Simulation summary

DFT-r2SCAN run on RuNiSi4, thin film exposing the (101) face, film thickness ~13 Å, {111}-oriented with respect to the parent cubic axes, Ge in place of the outermost Si finished: density of states within about 0.2 eV of the Fermi energy = 0.272 states/eV per atom
DFT (LDA) run on PdAs2 [I4/mmm], freestanding sheet, layer number N = 1 (remark: doubtful) finished: density of states within about 0.2 eV of the Fermi energy = 0.210 states/eV per atom
optB88-vdW run on HfTe2 [P-3m1], freestanding sheet, N = 4 layers finished: density of states within about 0.2 eV of the Fermi energy = 0.276 states/eV per atom
DFT (LDA) run on Pd2SiGe [Pmc21], (010) slab, 12.3 Å thick finished: density of states within about 0.2 eV of the Fermi energy = 0.418 states/eV per atom
DFT-PBE run on Nb2WCN2 [P3m1], (11-20) surface, 5.9 Å film finished: density of states within about 0.2 eV of the Fermi energy = 0.629 states/eV per atom
DFT-PBE run on fcc In finished: density of states within about 0.2 eV of the Fermi energy = 0.441 states/eV per atom, average vF = 14.40 10⁵ m/s
DFT-PBEsol run on Ni3In2Bi2 [C2/m], (110) surface, 11.9 Å film finished: density of states within about 0.2 eV of the Fermi energy = 0.583 states/eV per atom
DFT-PBEsol run on B2 NiAl [Pm-3m], (110) surface, 6.1 Å film finished: density of states within about 0.2 eV of the Fermi energy = 0.531 states/eV per atom
DFT-r2SCAN run on Si3C2Ge [I-4m2], (100) slab, 8.1 Å thick finished: density of states within about 0.2 eV of the Fermi energy = 0.182 states/eV per atom
DFT-PBEsol run on NiCuAl [I4mm], (100) slab, 5.8 Å thick (remark: doubtful) finished: density of states within about 0.2 eV of the Fermi energy = 0.494 states/eV per atom
DFT-PBE run on L10 MgIn finished: density of states within about 0.2 eV of the Fermi energy = 0.392 states/eV per atom, average vF = 12.98 10⁵ m/s
r2SCAN+D3(BJ) run on Ga-I, (010) slab, 15.3 Å thick (remark: doubtful) finished: density of states within about 0.2 eV of the Fermi energy = 0.465 states/eV per atom